Compound & Space group & Case & Method & Remark & Result & observed \\
\hline
Zr3PdAl3Ge2 & P-62m & - & PET-OMat-S (machine-learned potential) & - & bulk modulus 114 GPa & - \\
monoclinic calcium vanadium oxide (Ca$_{5}$VO$_{6}$) & C2/m, monoclinic & uniaxially strained by -1% along [010] & MVS & not the ground state & net spin moment 0.25 μ_B/atom & - \\
monoclinic scandium bismuth telluride (Sc$_{4}$BiTe$_{4}$) & C2/m, monoclinic & - & DFT (LDA) & - & density of states within about 0.2 eV of the Fermi energy 0.386 states/eV per atom & - \\
tetragonal hafnium zirconium phosphide (HfZr$_{3}$P$_{2}$) & I4mm, tetragonal & - & DFT-PBEsol & - & (ρλ)_ab 12.03 10⁻¹⁶ Ω m²; ρλ along the c-axis 18.82 10⁻¹⁶ Ω m²; polycrystalline Poisson's ratio ν (Hill average) 0.304; polycrystalline longitudinal sound velocity 5.451 km/s; transverse sound velocity v$_{t}$ of the polycrystalline aggregate 2.891 km/s; Debye temperature derived from elastic moduli 368.9 K & - \\
tetragonal intermetallic BaPtZn$_{2}$Ga & I4mm, tetragonal & - & DFT-r2SCAN & - & formation energy per atom -0.54 eV atom⁻¹ & - \\
rhombohedral CrSiTe$_{3}$ & R-3, rhombohedral & uniaxially strained by +2.4% along [1-100] & r2SCAN+D3(BJ) & - & unit cell dimension a 6.911 Å; cell parameter along the c axis 20.63 Å; crystal density 5.486 g/cm3; average nearest-neighbour interatomic distance 2.525 Å; shortest center-to-vertex distance in the Si coordination polyhedron 2.269 Å; longest Si–X distance (X = first-shell neighbor) 2.531 Å & unstrained CrSiTe3 (hexagonal, R-3): a = 6.758 Å, density 5.621 g/cm³ (calculated from X-ray cell) \\
cubic potassium magnesium rhodium hydride (KMgRhH$_{6}$) & F-43m, cubic & - & MACE-MPA-0 (machine-learned potential) & - & volume 10.6 Å^3/atom & - \\
BaCaTe2 & R-3m & - & DFT-r2SCAN & - & bulk modulus 35 GPa & - \\